Calculated properties

We ran RPBE//rev-vdW-DF2 on NH$_{2}$N* dissociation to NH$_{2}$* + N* at the (100) surface of rhodium and found that its barrier height from the adsorbed reactant to the transition state is 0.65 eV.

We ran optB88-vdW//rev-vdW-DF2 on the reaction Ir(Cp)* → Ir(cyclo[CCHCHCHCH])* + H* on Ir(100) (remark: the same calculation in rev-vdW-DF2 missed its lab check) and found that its barrier height from the adsorbed reactant to the transition state is 1.46 eV.

We ran optB88-vdW//rev-vdW-DF2 on the reaction N2H4* → 2 NH2* on Ru(10-15) precovered with 2.2 tmm per nm² (1.35 nm² cell, tmm: trimethylenemethane) (remark: the same calculation in rev-vdW-DF2 missed its lab check on clean surfaces' barriers; the layer rearranges into a lower form than its reference; the layer has a lower arrangement that the search missed; counts from the reactant's rearranged layer; the search may have missed a lower arrangement of the layer) and found that its barrier height from the adsorbed reactant to the transition state is 0.46 eV.

When CH$_{3}$OH* → CH$_{3}$* + OH* on CO/Mo(321) (CO precoverage = 9.0 nm⁻²) (surface cell area 1.11 nm²) is calculated with optB88-vdW//rev-vdW-DF2 (remark: the same calculation in rev-vdW-DF2 missed its lab check on clean surfaces' barriers; the layer has a lower arrangement that the search missed; the search may have missed a lower arrangement of the layer; the barrier may be too low, as DFT didn't follow the whole path), the barrier height from the adsorbed reactant to the transition state is 1.51 eV and the apparent activation energy relative to the gas-phase reactant is 0.28 eV.

When the Al(C$_{2}$H$_{5}$)(dmap)* → Al(C$_{2}$H$_{5}$)* + dmap* step on the Al-terminated (100) facet of NiAl (dmap: 1-dimethylamino-2-propoxide) is calculated with optB88-vdW//rev-vdW-DF2 (remark: the same calculation in rev-vdW-DF2 missed its lab check), the barrier height from the adsorbed reactant to the transition state is 0.40 eV.